DFT results

Crystal	Case	Functional	Remark	Result
non-crystalline HfO<sub>2</sub> carrying 6.7 OH per nm² of surface	surface Hf atom (bonded to 7 O; 3.1 Å below the adsorbate-free surface's top heavy atom) beside intact adsorbed TiF4, adsorbed at an areal density of 0.84/nm²	r2SCAN ΔSCF on r2SCAN+rVV10 geometries	its lab check passed, but had no case like this; one small patch, and a learned potential made the glass; partly dissociated, with a bond stretched by over 18%; a bond of the surface opens; less sure for a transition metal in a compound	core-level Hf 4f7/2 binding-energy shift (relative to the substrate's own line) 0.55 eV; initial-state part of the Hf 4f7/2 shift (relative to the substrate's own line) 0.42 eV; final-state (screening) part of the Hf 4f7/2 shift (relative to the substrate's own line) 0.13 eV
YF<sub>3</sub>(010) with an extra YF<sub>3</sub> formula unit	reaction YCl* + F* + HCl(g) → YCl2* + HF(g) at the added Y atom (originally bonded to 6 F), A = 1.66 nm² per surface cell	RPBE//r2SCAN+rVV10	not checked against measurements	reaction energy of the ligand's uptake 0.52 eV
unsupported 8-cation-layer Hf<sub>0.5</sub>Zr<sub>0.5</sub>O<sub>2</sub> (210) slab cleaved from the antipolar Pbca phase	indices defined for lattice constants 10.0, 5.2, 5.1 Å, hafnium and zirconium occupying alternate planes, double-sided adsorption with 6 H<sub>2</sub>O per side in a 73 Å² cell	r2SCAN+rVV10	not checked against measurements; sensitive to the arrangement of H	spacing between cation layers 1 and 2 (counted from the face with the higher vacuum level) 1.602 Å; spacing between cation layers 2 and 3 (counted from the face with the higher vacuum level) 2.030 Å; spacing between cation layers 3 and 4 (counted from the face with the higher vacuum level) 1.583 Å; spacing between cation layers 4 and 5 (counted from the face with the higher vacuum level) 2.048 Å; spacing between cation layers 5 and 6 (counted from the face with the higher vacuum level) 1.582 Å; spacing between cation layers 6 and 7 (counted from the face with the higher vacuum level) 2.032 Å
amorphous In-Zn mixed oxide with a molar In-to-Zn ratio of 1:2	O atom (bonded to 2 In and 1 Zn; 2.43 Å from the defect) at interstitial H (charge -1; as H on metal; nearest metals Zn at 1.6 Å, Zn at 1.9 Å, In at 2.2 Å, Zn at 3.0 Å and In at 3.4 Å)	LAK on r2SCAN geometries	such values missed their lab check; a learned potential made the glass; usually not the lowest form at this charge	quadrupole coupling C_Q of ¹⁷O 4.36 MHz
zinc blende gallium monophosphide	interstitial Ga, M<sub>tot</sub> = 1 μ_B at q = 0, M<sub>tot</sub> = 0 μ_B at q = -1	HSE06	one charge is never the lowest (negative U); other motions may carry the capture; the carrier moves to other atoms on the way, and a lower barrier may exist; such barriers missed their lab check, and real ones can be far lower	Marcus capture barrier (hole capture at charge -1) 1.87 eV
initially bare Si(100), with buckled dimers (p(2×2)), after adding 10.2 Cl per nm²	one impact of a neutral 25 eV Xe atom, incident along the normal, aimed at a point 0.1 Å from the highest Si atom, on a line that passes 1.85 Å from Cl 1.0 Å above the top and 0.10 Å from Si at the top, slab at 0 K, at the moment of the greatest force on the projectile	RPBE on r2SCAN geometries	not checked against measurements; one trajectory, not a mean	potential energy (relative to the slab at rest and the projectile far away) 10.23 eV
the aqueous cleavage of the Si-N bond of Si(NH2)(OH)2-N(SiH3)2 (a cluster model of silicon nitride) by HO2⁻ (keeping its O-O bond)	3 further explicit waters, etchant at 1 mol/L, associative path	PBE0-D3(BJ)/SMD//B3LYP-D4	this method missed its lab check; in ωB97M-V/SMD it lies below a neighboring minimum, so is no barrier from that side	Gibbs energy of the fourth transition state relative to the separated reactants (H transfer, 25 °C) 41.3 kJ/mol
N at a subsurface interstitial site of the Si/Ti-terminated Ti<sub>5</sub>Si<sub>3</sub>(0001) surface	energetically most favourable site up to 2.15 Å into the slab, at 2.1 N atoms per square nanometre	RPBE on rescaled rev-vdW-DF2 geometries	the same calculation in rev-vdW-DF2 missed its lab check on pure metals	absorption energy (N taken from gaseous NH3 minus 3/2 H2, negative if exothermic) -2.65 eV; energy relative to N on the surface -1.38 eV
oxygen interstitial close to the amorphous HfO<sub>2</sub>/amorphous InGa<sub>3</sub>Zn<sub>2</sub>O<sub>8</sub> interface	0.0 Å from interface 2 on the amorphous HfO<sub>2</sub> side, 2 O neighbours at q = +2, 2 Hf, 1 In and 1 Zn neighbours at q = -2	HSE06	one site in one model; shallow levels aren't counted; includes a wider rearrangement of the stack; the defect moves or rebonds away from this site; its depth differs with its charge	stable charge with the Fermi level at the VBM of amorphous InGa3Zn2O8 2 e; stable charge with the Fermi level at the CBM of amorphous InGa3Zn2O8 -2 e
rock salt GaN with Be on 25% of the cation sites and Hf on 25% of the cation sites	stress-free, one quasi-random Ga24Be12Hf12N48 cell	LDA	not checked against measurements	lattice constant a 4.291 Å
a Ga dangling bond (backed by three N) with added OH near the interface of SiO2 on the polar faces of Al0.25Ga0.75N	0.5 Å into the Al0.25Ga0.75N from interface 1, the metal face, (0001), of Al0.25Ga0.75N against SiO2	HSE06	one site in one model; the site was built around H, so may be tight; a lower structure may be missing; the passivant also bonds to other atoms; not checked against measurements	passivation reaction energy (negative if exothermic) exchanging atoms with O2 molecules and H2 molecules (Fermi level at mid-gap of Al0.25Ga0.75N) -3.57 eV; passivation reaction energy (negative if exothermic) from H2O, releasing 1/2 H2 (Fermi level at mid-gap of Al0.25Ga0.75N) -0.96 eV
Ge(111), with one H on each top Ge atom	ordered monolayer of the alkyne C8H6 (Ge-H* + R-C≡CH → Ge-CH=CHR*, R = phenyl), 3.61 molecules per nm², 2 per cell	optB88-vdW on rev-vdW-DF2 geometries	not checked against measurements	reaction energy per molecule (from the uncoated surface and the gas, negative if favourable) -2.36 eV